Q: What does PBEsol give for interstitial vanadium in monoclinic hafnia (in the lowest-lying minimum on its diffusion path) (remark: a rival form or path lies close; the supercell may bias an open shell's anisotropy; not checked against measurements)?
A: The lowest principal value of the elastic dipole tensor for q = +2, EF = E_VBM (positive = expansive) is -5.7 eV, the second-largest principal value of the elastic dipole tensor Pij at q = +2 with the Fermi level at the valence band edge (positive sign for expansion) is 9.5 eV and the P1 in the +2 charge state for EF = Ev (elastic dipole principal values ordered P1 ≥ P2 ≥ P3, positive for dilatation of the crystal) is 17.3 eV.

Q: What does r²SCAN give for the Cu_Ga defect in β-gallium(III) oxide [#12] (lowest formation energy configuration for each q) (remark: the supercell may bias an open shell's anisotropy; not checked against measurements)?
A: The lowest principal value of the elastic dipole tensor for q = -1, EF = E_VBM (positive = expansive) is 1.7 eV, the second-largest principal value of the elastic dipole tensor Pij at q = -1 with the Fermi level at the valence band edge (positive sign for expansion) is 3.5 eV and the P1 in the -1 charge state for EF = Ev (elastic dipole principal values ordered P1 ≥ P2 ≥ P3, positive for dilatation of the crystal) is 5.7 eV.

Task: estimate the PBEsol result for interstitial vanadium in w-aluminum nitride (in the lowest-lying minimum on its diffusion path) (remark: depends on the cell's size; a rival form or path lies close; the supercell may bias an open shell's anisotropy; not checked against measurements).
Answer: lowest principal value of the elastic dipole tensor for q = +2, EF = E_VBM (positive = expansive) 9.3 eV, second-largest principal value of the elastic dipole tensor Pij at q = +2 with the Fermi level at the valence band edge (positive sign for expansion) 9.3 eV and P1 in the +2 charge state for EF = Ev (elastic dipole principal values ordered P1 ≥ P2 ≥ P3, positive for dilatation of the crystal) 18.4 eV

Task: estimate the r²SCAN result for a vacancy of C next to a vacancy of Si in 3C-SiC [F-43m] (in its lowest form at each charge) (remark: not checked against measurements).
Answer: lowest principal value of the elastic dipole tensor for q = +1, EF = E_VBM (positive = expansive) -4.4 eV, second-largest principal value of the elastic dipole tensor Pij at q = +1 with the Fermi level at the valence band edge (positive sign for expansion) -1.3 eV and P1 in the +1 charge state for EF = Ev (elastic dipole principal values ordered P1 ≥ P2 ≥ P3, positive for dilatation of the crystal) 7.4 eV